Simulation summary

## low-density amorphous InGaZnO4 (5.24 g/cm³), O atom (bonded to 2 Ga and 1 Zn; 3.50 Å from the defect) at an O vacancy holding one H (charge -1; as H on metal; the missing O was bonded to 1 In and 2 Zn; nearest metals Zn at 1.9 Å, In at 2.4 Å, Zn at 2.8 Å, Ga at 3.2 Å and Ga at 3.4 Å)
LAK on r2SCAN geometries results
remark: such values missed their lab check; a learned potential made the glass; metals trap two of the electrons, and in HSE06 such forms are almost never as stable as charge +1
C_Q(¹⁷O): 5.47 MHz